Within r²SCAN+U+rVV10, Ag2MnSnCl6 (R-3) is found to have a magnitude of ms(Mn) with SOC of 4.49 μB.
Cu₆MoO₈ (copper molybdenum oxide) (Pm3̄) was studied in r²SCAN+U, where its pressure derivative of the band gap equals 7.0 meV/GPa, its calculated band gap volume deformation potential equals -1.11 eV, its calculated V(∂Eg^dir/∂V) equals -1.17 eV, its logarithmic volume derivative of the magnetic moment equals 0.23 and its hydrostatic bulk modulus equals 159 GPa.
intermetallic TiIr₂Be (Fm3̄m) was studied in r²SCAN, where its Ti-3d N(EF) per eV per Ti atom equals 0.005 and its Ir-5d N(EF) per eV per Ir atom equals 0.031.
Within r²SCAN, intermetallic MnNi₆Al (P4/mmm) is found to have a volume-specific absorption cross-section σ_abs/V of a small sphere in H₂O (400–700 nm) of 13 μm²/μm³ and a volume-specific absorption cross-section σ_abs/V of a small sphere in H₂O (700–1350 nm) of 4.8 μm²/μm³.